Calculated properties

HNEt2 adsorbed on α-cristobalite SiO2(101) with 4.9 single silanols per nm², coverage 0.61 per nm², reacted: C4H12N (with H from the surface, unbound) / RPBE-D3//r²SCAN+rVV10 (remark: the same calculation in r2SCAN+rVV10 missed its lab check; other products may be lower) / reactive adsorption energy from the gas (negative if exothermic): -1.04 eV
EtNH2 adsorbed on hydroxylated anatase TiO2(001), with 4.7 terminal OH per nm², coverage 0.78 per nm², reacted: C2H8N (with H from the surface, unbound) / ωB97M-V//r²SCAN+rVV10 (remark: not checked against measurements; the real surface's reconstruction is left out; other products may be lower) / reactive adsorption energy from the gas (negative if exothermic): -1.14 eV
H₂O on aminated monoclinic HfO₂(001) bearing 3.8 nm⁻² bridging NH₂ and 3.8 nm⁻² bridging OH, coverage 0.95 per nm², reacted: split into OH (on Hf) and H (on N), 1 O-H bond opened / rev-vdW-DF2//r²SCAN+rVV10 (remark: not checked against measurements; the surface is metastable, as it has a lower form; other products may be lower) / reactive adsorption energy from the gas (negative if exothermic): -1.43 eV
HfCp(NMe2)3 adsorbed on hydroxylated wurtzite ZnO(10-10), with 3.0 terminal OH, 3.0 bridging OH and 3.0 H2O per nm², coverage 0.75 per nm², reacted: HfC11H24N3 (with H from the surface, on O) / rev-vdW-DF2//r²SCAN+rVV10 (remark: not checked against measurements; other products may be lower) / reactive adsorption energy from the gas (negative if exothermic): -1.13 eV
Ru(0001) with adsorbed SiHCl₃ and no other surface species or termination layer, coverage 0.99 per nm², reacted: split into SiCl2 (on Ru), H (on Ru) and Cl (on Ru), 1 Si-H and 1 Si-Cl bonds opened / rev-vdW-DF2 (remark: the same calculation in r2SCAN+rVV10 missed its lab check; other products may be lower) / reactive adsorption energy from the gas (negative if exothermic): -3.46 eV
SO₂ adsorbed on H-terminated Si(100)-(2×1) with one H per dimer atom, coverage 0.85 per nm², reacted: 1 of its O on 1 Si, its S on 1 Si, inserted into a surface bond, and in the surface 1 Si-Si bond opened / r²SCAN+rVV10 (remark: not checked against measurements; other products may be lower) / reactive adsorption energy from the gas (negative if exothermic): -0.89 eV
Ga2Cl6 adsorbed on hydroxylated α-Al2O3(0001), with 15.3 bridging OH per nm², coverage 0.73 per nm², reacted: split into 2 × GaCl3 (on O), 2 Ga-Cl bonds opened / ωB97M-V//r²SCAN+rVV10 (remark: not checked against measurements; other products may be lower) / reactive adsorption energy from the gas (negative if exothermic): -2.83 eV
thiophene adsorbed on bare θ-TaN(0001), ending in Ta, coverage 1.12 per nm², reacted: split into 2 × C2H2 (on Ta) and S (on Ta), 1 C-C and 2 S-C bonds opened / vdW-DF2 (remark: the same calculation in r2SCAN+rVV10 missed its lab check; the surface is metastable, as it has a lower form; other products may be lower) / reactive adsorption energy from the gas (negative if exothermic): -8.19 eV
hydroxylated bixbyite Y₂O₃(111) (3.1 bridging OH per nm²) with adsorbed MoO₂Cl₂, coverage 0.52 per nm², reacted: split into MoO2Cl (on O and Y) and Cl (on Y), 1 Mo-Cl bond opened / ωB97M-V//r²SCAN+rVV10 (remark: not checked against measurements; other products may be lower) / reactive adsorption energy from the gas (negative if exothermic): -3.37 eV
atomic oxygen on hydrogen-terminated germanium (111) with one hydrogen per top-layer germanium atom, coverage 0.80 per nm², reacted: OH (with H from the surface, on Ge) / RPBE-D3//r²SCAN+rVV10 (remark: not checked against measurements; other products may be lower) / reactive adsorption energy from the gas (negative if exothermic): -5.24 eV
HfCp(NMe2)3 adsorbed on Mo(110), with half a layer of O in threefold hollows (2×1), coverage 0.89 per nm², reacted: split into HfC9H17N2 (on Mo and O) and C2H6N (on Mo), 1 Hf-N bond opened / r²SCAN+rVV10 (remark: not checked against measurements; other products may be lower) / reactive adsorption energy from the gas (negative if exothermic): -3.40 eV
SiH₂I₂ adsorbed on a clean amorphous InGaZnO₄ surface, coverage 0.86 per nm², reacted: split into SiH2I (on O) and I (on Zn), 1 I-Si bond opened / r²SCAN+rVV10 (remark: not checked against measurements; one small patch, and a learned potential made the glass; other products may be lower) / reactive adsorption energy from the gas (negative if exothermic): -3.31 eV
Cl2 adsorbed on Si0.5Ge0.5(100)-(2×1), with one Cl on each dimer atom, coverage 0.82 per nm², reacted: split into 2 × Cl (on Si), 1 Cl-Cl bond opened / rev-vdW-DF2//r²SCAN+rVV10 (remark: not checked against measurements; one random arrangement of the alloy; other products may be lower) / reactive adsorption energy from the gas (negative if exothermic): -1.70 eV
GaEt3 adsorbed on bare Ir(111), coverage 0.98 per nm², reacted: split into GaC2H5 (on Ir) and 2 × C2H5 (on Ir), 2 Ga-C bonds opened / r²SCAN+rVV10 (remark: this method missed its lab check) / reactive adsorption energy from the gas (negative if exothermic): -3.81 eV
SiMeCl3 adsorbed on bare TiN(100), coverage 0.86 per nm², reacted: split into SiCH3Cl2 (on Ti) and Cl (on Ti), 1 Si-Cl bond opened / rev-vdW-DF2 (remark: the same calculation in r2SCAN+rVV10 missed its lab check; other products may be lower) / reactive adsorption energy from the gas (negative if exothermic): -2.11 eV
AlCl3 adsorbed on GaN(10-10), with one OH on each top Ga and one H on each top N, coverage 1.01 per nm², reacted: split into AlOHCl2 (with OH from the surface, on O) and Cl (on Ga), 1 Al-Cl bond opened / ωB97M-V//r²SCAN+rVV10 (remark: not checked against measurements; counts from the monomer, though the vapour can be largely dimers; other products may be lower) / reactive adsorption energy from the gas (negative if exothermic): -2.65 eV